Simulation summary

| crystal | symmetry | theory | remark | formation energy per atom [eV atom⁻¹] |
|---|---|---|---|---|
| HgSbS3 | Cmc21 | r²SCAN+D3(BJ) | - | -0.2 |
| CaBiO2Cl | P21/m, No. 11 | DFT (PBEsol) | - | -2.1 |
| RaPbWO6 | P312, No. 149 | DFT-LDA | doubtful: it includes the strain energy of another functional's geometry | -2.2 |
| CaAgAl6 | P4/mmm, No. 123 | PET-OMat-S (machine-learned potential) | - | -0.1 |
| Na2MgCdAs2 | P-4m2, No. 115 | DFT-LDA | doubtful: it includes the strain energy of another functional's geometry | -0.5 |
| BaEuRu2Ir2Ge4 | C222, No. 21 | MACE-MPA-0 (machine-learned potential) | - | -0.6 |
| BaCd4La | F-43m, No. 216 | LAK | - | -0.3 |
| LiMgTlO3 | Imm2 | DFT (r2SCAN) | - | -1.8 |
| GeBiO2I | I4mm, No. 107 | hybrid DFT (HSE06) | - | -1.0 |
| Al6PAs5 | C222, No. 21 | DFT (PBEsol) | - | -0.5 |
| NaLi3Sr2S4 | Cm, No. 8 | DFT-LDA | - | -1.9 |
| Sr5CaAs4P2 | Amm2 | r²SCAN+rVV10 | - | -1.3 |
| Sr2Ir2GaGe | P4mm, No. 99 | hybrid DFT (HSE06) | doubtful: it includes the strain energy of another functional's geometry | -0.6 |
| MgCdTe2 | Pmc21 | DFT (r2SCAN) | - | -0.8 |
| Ni3InSn2 | P6/mmm | DFT (PBEsol) | - | -0.3 |
| Hf2TaSn | Cmcm, No. 63 | DFT (PBEsol) | - | -0.2 |
| Hf2RhZn | P4/mmm, No. 123 | r²SCAN+SOC | - | -0.6 |
| ZrRhCuSn | F-43m, No. 216 | hybrid DFT (HSE06) | - | -0.7 |
| LaHg3Al | I4mm, No. 107 | DFT-LDA | - | -0.5 |
| Pd4Cu | I4/mmm | hybrid DFT (HSE06) | - | -0.1 |
| MgCd3O4 | P-4m2, No. 115 | DFT (PBEsol) | - | -1.4 |
| Li2H4O2BrI | Pmm2, No. 25 | DFT-LDA | doubtful: it includes the strain energy of another functional's geometry | -1.5 |
| WRh | Pmma, No. 51 | vdW-DF3-opt1 | - | -0.2 |
| ScZrRu2 | Fm-3m, No. 225 | DFT (PBEsol) | - | -0.6 |